## bilayer of GaSe-type GaInS2 (S-Ga-In-S from the bottom) on PtSe2 in AbC BccB stacking, stacking sequence read from the bottom up, capital letters denote anions, lattice-matched by strain
optB86b-vdW results
remark: not checked against measurements
electrostatic potential of the top vacuum region relative to the bottom one: -324.8 mV
interlayer shear mode of rigid layers: 13.3 cm-1
rigid-layer LBM frequency: 27.1 cm-1